Calculated properties

Hf4VS8Se2 (Cm), sheet, 2 layers; rVV10; electronic DOS in a window of about ±0.2 eV centered on the Fermi energy: 0.288 states/eV per atom; spin polarisation near the Fermi level: 93.69 %; highest spin magnetic moment among all atomic sites: 1.084 μB
Ti3Co2Cu3 (P-62m); SCAN+rVV10; electronic DOS in a window of about ±0.2 eV centered on the Fermi energy: 0.558 states/eV per atom
Rh2NiAl4 (R-3m), (0001) surface, 20.0 Å film; PBEsol; electronic DOS in a window of about ±0.2 eV centered on the Fermi energy: 0.337 states/eV per atom
CoIn$_{2}$ (Fddd, No. 70), (010) surface plane, 7.0 Å film; HSEsol; electronic DOS in a window of about ±0.2 eV centered on the Fermi energy: 0.238 states/eV per atom; spin polarisation near the Fermi level: 13.58 %; highest spin magnetic moment among all atomic sites: 1.779 μB